With WC, we obtain for the (1 0 0) surface of intermetallic SrAgIn2Sn in I4mm (t_film = 4.6 Å) a work function of 4.0 eV.

With PBEsol, we obtain for Y2ScN3 (yttrium scandium nitride) in Cmc21 a bulk modulus B0 of 142 GPa.